DFT results

Within r2SCAN meta-GGA, tetragonal SrPd2As2 [I4/mmm] (under biaxial strain of +1% in the (001) plane) is found to have a lattice constant a of 4.439 Å, a lattice constant c of 10.21 Å, a density of 7.429 g/cm³, a mean distance to the nearest neighbour of 2.723 Å, a shortest distance from As to its first shell of neighbours of 2.555 Å and a longest distance from As to its first shell of neighbours of 2.560 Å. As measured, unstrained SrPd2As2 (I4/mmm) has a = 4.383, c = 10.179 Å.
Within DFT (PBEsol), Ta2O5 [I4/mmm] is found to have a lattice constant a of 5.250 Å, a lattice constant c of 9.580 Å, a density of 5.559 g/cm³, a mean distance to the nearest neighbour of 1.908 Å, a shortest distance from Ta to its first shell of neighbours of 1.887 Å and a longest distance from Ta to its first shell of neighbours of 1.924 Å. Experiment gives Ta2O5 (orthorhombic) a density of 8 g/cm³.